DFT results

FeCr3Li3O8 in P-1 / PBE+U / volume: 9.8 Å³ per atom
Ba2F2ClI in P4mm, +1% uniaxial strain along [110] / LDA / volume: 24.5 Å³ per atom
HfSr2O4 in I4/mmm, at 6 GPa / PBEsol / volume: 14.4 Å³ per atom
Hf2VN3 in P-3m1, -2.4% biaxial strain in the (11-20) plane / PBEsol / volume: 10.2 Å³ per atom